BF3 adsorbed on amorphous SiO2 with 4.1 Si-CH3 per nm², coverage 0.69 per nm², intact
functional: rev-vdW-DF2//r2SCAN+rVV10
remark: not checked against measurements; one small patch, and a learned potential made the glass; at best metastable, as a reacted form is lower in r2SCAN+rVV10
binding energy to the surface (negative if bound): -0.30 eV

BuPO3H2 adsorbed on hydroxylated α-Al2O3(0001), with 15.3 bridging OH per nm², coverage 0.73 per nm², intact
functional: r2SCAN+rVV10
remark: not checked against measurements
binding energy to the surface (negative if bound): -1.58 eV